First-principles data

| Crystal | Case | Method | Remark | Deformation energy of the surface [eV] | Deformation energy of the adsorbate [eV] | Interaction energy of the deformed adsorbate and surface [eV] | Nonlocal dispersion term of the adsorption energy [eV] |
|---|---|---|---|---|---|---|---|
| CoCp2 adsorbed on fluorinated β-Ga2O3(010), with 2.9 terminal F and 8.7 bridging F per nm² | coverage 0.73 per nm², intact | r²SCAN+rVV10 | the surface is metastable, as it has a lower form; a bond of the surface opens | 1.69 | 0.46 | -4.14 | -0.48 |
| SiH2(NEt2)2 adsorbed on fluorinated bixbyite In2O3(111), with 3.4 bridging F per nm² | coverage 0.56 per nm², intact | r²SCAN+rVV10 | at best metastable, as a reacted form is lower in r2SCAN+rVV10; a bond of the surface opens | 0.89 | 2.02 | -4.87 | -0.82 |
| Si(OEt)4 adsorbed on bare monoclinic HfO2(001) | coverage 0.95 per nm², intact | r²SCAN+rVV10 | partly dissociated, with a bond stretched by over 18%; the surface is metastable, as it has a lower form; at best metastable, as a reacted form is lower in r2SCAN+rVV10 | 1.43 | 4.11 | -9.12 | -1.05 |
| SiMe3Cl adsorbed on GaN(0001), with H on three in four of the top Ga atoms | coverage 0.95 per nm², intact | r²SCAN+rVV10 | the slab has an unscreened polarization field; at best metastable, as a reacted form is lower in r2SCAN+rVV10; a bond of the surface opens | 0.29 | 0.08 | -1.41 | -0.45 |
| SiH(NMe2)3 adsorbed on bare wurtzite ZnO(10-10) | coverage 0.75 per nm², intact | r²SCAN+rVV10 | partly dissociated, with a bond stretched by over 18%; at best metastable, as a reacted form is lower in r2SCAN+rVV10 | 1.28 | 4.35 | -8.08 | -0.81 |
| acetylacetone (enol) adsorbed on fluorinated MgO(111), with 13.1 bridging F per nm² | coverage 1.09 per nm², intact | r²SCAN+rVV10 | - | 0.01 | 0.01 | -0.49 | -0.34 |